DFT results

Formula; Space group; Case; Functional; Result
KRbLi2S2; P4mm; -; PET-MAD-S 1.6 (machine-learned potential); "Tr(κL)/3 at 300 K 2.000 W/m·K; basal-plane (⊥ c) lattice thermal conductivity at T = 300 K 2.426 W/m·K; κph ∥ c at 300 K 1.148 W/m·K; average lattice thermal conductivity of the isotopically pure crystal at 300 K 2.013 W/m·K"
CsTiO6Br; P312, #149; -; GW (G0W0 from PBE); calculated minimum direct band gap 3.108 eV
niobium tantalum carbide NbTa2C2; R-3m, #166; on the lattice of NbV2C2; r2SCAN; "density of states within about 0.2 eV of the Fermi energy 0.260 states/eV per atom; intraband plasma frequency ωp (isotropic average) 5.574 eV; free-carrier plasma energy in the ab plane 4.834 eV; unscreened plasma frequency along c 6.817 eV; orientationally averaged ρλ figure of merit 12.65 10⁻¹⁶ Ω m²; basal-plane resistivity scaling figure of merit (ρ0λ) 15.53 10⁻¹⁶ Ω m²"
YCuOTe; P4/nmm; -; PBEsol; V/N 18 Å³ per atom
CaPbSSe; R3m, #160; -; HSE06; calculated minimum direct band gap 2.196 eV
intermetallic Ba2Cd3Ag; R-3m, #166; -; rev-vdW-DF2; density of states within about 0.2 eV of the Fermi energy 0.870 states/eV per atom
lithium tin arsenide LiSnAs; R-3m, #166; -2% biaxial strain in the (10-10) plane; PBEsol; V/N 21 Å³ per atom
BaPbTi2O6; P4mm; -; r2SCAN+rVV10; ΔHf -3.0 eV/atom
intermetallic TaPt; Pmma, #51; -; HISS; minimum optical phonon frequency ω_min at the Γ point (imaginary modes negative) 38.50 cm-1
HfTaGe; Fmmm; -; PBEsol; incompressibility 175 GPa
Cu2InGaS4; I-4; +1.5% uniaxial strain along [110]; DD-RSH-CAM; calculated bandgap energy 2.2 eV
Sn2MgO2Cl2; C2/m, #12; -; r2SCAN+rVV10; effective mass of electrons 0.45 mₑ
magnesium platinum carbide Mg2Pt6C; Fm-3m, #225; on the lattice of Mg2Rh6C; SCAN+rVV10; density of states within about 0.2 eV of the Fermi energy 0.117 states/eV per atom
ordered Ba0.5Sr0.5Sc2S2Se2; C222, #21; -; PBEsol; V/N 28 Å³ per atom
ordered Sc0.5In0.25Al0.25N; R3m, #160; -; r2SCAN+rVV10; calculated minimum direct band gap 1.997 eV
Sn2TiSe6; C2/m; -; r2SCAN+rVV10; V/N 25 Å³ per atom